{"compound": "a-InGaZnO (In:Ga:Zn = 1:3:6)", "system": "Zn atom (bonded to 5 O; 3.98 Å from the defect) at interstitial H (charge -1; as a hydroxyl; nearest metals Zn at 2.4 Å, Zn at 2.5 Å, Ga at 2.8 Å, Ga at 2.9 Å and Zn at 2.9 Å)", "method": "LAK on r²SCAN geometries", "remark": "such values missed their lab check; a learned potential made the glass; it may ionize in a larger cell; metals trap two of the electrons, and in HSE06 such forms are almost never as stable as charge +1", "quadrupole coupling C_Q of ⁶⁷Zn [MHz]": -10.6}
{"compound": "a-InGaZnO (In:Ga:Zn = 2:3:1)", "system": "O atom (bonded to 2 In, 1 Ga and 1 Zn; 3.61 Å from the defect) at an O vacancy holding two H (charge +2; as one H on metal and a hydroxyl; the missing O was bonded to 1 In and 2 Ga; nearest metals Ga at 2.0 Å, In at 2.0 Å, Ga at 2.5 Å, Zn at 3.5 Å and Ga at 3.5 Å)", "method": "r2SCAN meta-GGA", "remark": "not checked against measurements; a learned potential made the glass; without the cell's charged background, about 0.2 eV higher per unit of positive charge; with the core hole its sign may differ", "initial-state O 1s binding-energy shift (relative to its element's mean in the defect-free film) [eV]": 0.39, "initial-state O 1s binding-energy shift (relative to the same atom without the defect) [eV]": 0.15}
{"compound": "monoclinic ZrO2(010) between TiN(001) electrodes with 5.5 more O per nm²", "system": "Ti atom (bonded to 1 O at 1.85 Å and 5 N at 2.11 to 2.34 Å; 2.0 Å from the defect's centre; in the electrode's outer plane) at an O vacancy (2.0 Å into the monoclinic ZrO2(010) from the electrode's outer plane) in a stack", "method": "PBEsol ΔSCF on r²SCAN geometries", "remark": "atoms' shifts narrowly missed their lab check; one small model of the interface; includes a wider rearrangement of the stack; atoms move off their sites; the defect has rebonded away from its first site", "core-level Ti 2p binding-energy shift (relative to the same atom without the defect) [eV]": 0.01, "initial-state part of the Ti 2p shift (relative to the same atom without the defect) [eV]": -0.08, "final-state (screening) part of the Ti 2p shift (relative to the same atom without the defect) [eV]": 0.09}
{"compound": "gas-phase reaction SiCl(CH3)3 + cyclo[NHSiH2NHSiH2] → Si(CH3)3(cyclo[NSiH2NHSiH2]) + HCl", "system": "second reactant: a molecular model of a silazane ring of two Si; surface modeled: silicon nitride", "method": "transition-state theory with Eckart tunneling on r²SCAN-D4//ωB97X-D3(BJ)", "remark": "not checked against measurements; a structure keeps a stray imaginary mode", "log10 of the rate constant in cm³ molecule⁻¹ s⁻¹ (100 °C, high-pressure limit)": -31.0, "log10 of the rate constant in cm³ molecule⁻¹ s⁻¹ (200 °C, high-pressure limit)": -27.7, "log10 of the rate constant in cm³ molecule⁻¹ s⁻¹ (300 °C, high-pressure limit)": -25.6, "log10 of the rate constant in cm³ molecule⁻¹ s⁻¹ (400 °C, high-pressure limit)": -24.0}
{"compound": "RuO2* → RuO* + O* on Ru/Si-terminated RuSi(110) with the CsCl structure", "method": "RPBE//rev-vdW-DF2", "remark": "the surface itself rearranges; the barrier may be too low, as DFT didn't follow the whole path; the barrier may be far too high, as the path may not begin at the reactant's lowest pose", "activation barrier from the adsorbed reactant [eV]": 1.37}
{"compound": "Os", "space_group": "P63/mmc, #194", "system": "vacancy-assisted aluminum migration, on Os's site, paired with a vacancy of Os", "method": "optB86b-vdW on r²SCAN geometries", "remark": "the same calculation in r2SCAN missed its lab check on differences between solutes", "activation energy of diffusion with equilibrium vacancies [eV]": 5.86, "activation energy of diffusion at a fixed vacancy concentration [eV]": 2.56}
{"compound": "pair of neutral K and W atoms in vacuum", "system": "lowest electronic state found", "method": "scalar-relativistic r²SCAN", "energy of the next electron configuration found above the lowest (2 Å apart) [eV]": 0.74, "energy of the next electron configuration found above the lowest (2.8 Å apart) [eV]": 0.96}
{"compound": "P21/c monoclinic phase of Hf0.5Zr0.5O2 with Ti dopants occupying 6.25% of cation sites", "system": "clamped to the polar phase's (111) plane at -2% biaxial strain, in its own lowest orientation, one quasi-random Hf15Zr15Ti2O64 cell", "method": "DFT (PBEsol)", "remark": "not checked against measurements; the monoclinic phase is strongly distorted", "shortest edge of the pseudocubic cell [Å]": 5.025, "middle edge of the pseudocubic cell [Å]": 5.135, "longest edge of the pseudocubic cell [Å]": 5.340}
{"compound": "HCO(ads) → CH(ads) + O(ads) on Al-terminated Al3Ti(110)", "method": "r²SCAN+rVV10//rev-vdW-DF2", "remark": "the same calculation in rev-vdW-DF2 missed its lab check", "activation barrier from the adsorbed reactant [eV]": 0.16}
{"compound": "charge-compensated Ba-doped tetragonal HfO2 (P42/nmc) with Ba on 3.12% of cation sites and vacancies on 1.56% of O sites", "system": "clamped to the polar phase's (111) plane at +1% biaxial strain, in its own lowest orientation, one quasi-random Hf31BaO63 cell", "method": "r²SCAN+rVV10", "remark": "the tetragonal cell is distorted, and is tetragonal only on average", "effective coordination number of Ba": 8.5, "mean bond length of Ba [Å]": 2.638, "effective coordination number of Hf": 6.7, "mean bond length of Hf [Å]": 2.142, "effective coordination number of O": 3.4, "mean bond length of O [Å]": 2.146}
{"compound": "GaN", "space_group": "P63mc, #186", "system": "interstitial Na at the (0001) extrinsic stacking fault, charge +1", "method": "HSE06 on r²SCAN geometries", "remark": "not checked against measurements", "segregation energy (on the lowest site in or beside the fault, negative if bound, from the side of the polar fault on which the guest's energy is lower) [eV]": 0.302}
{"compound": "transition state in the aqueous cleavage of the Ge-H bond of GeH(GeH3)2-H (a cluster model of germanium) by water", "system": "2 further explicit waters, in pure water, direct path with no adduct; at this point: Ge-O forms, Ge-H breaks and H transfer", "method": "ωB97M-V/SMD//B3LYP-D4", "Ge-H Wiberg bond order (bond to the leaving group)": 0.76, "intrinsic atomic orbital charge on the central Ge [e]": 0.25, "intrinsic atomic orbital charge on the leaving H [e]": -0.21, "Ge-O Wiberg bond order (forming bond)": 0.16}